| Formula | Symmetry | observed | Method | Result |
|---|---|---|---|---|
| ErTeI | No. 59 | - | rev-vdW-DF2 | formation enthalpy -1.39 eV per atom |
| Cu3Al | No. 139 | Cu3Al (bcc, Im-3m): Young's modulus = 81.4 GPa (polycrystal, 873 K) | DFT (PBEsol) | shear modulus G 44 GPa; elastic modulus (E) 121 GPa |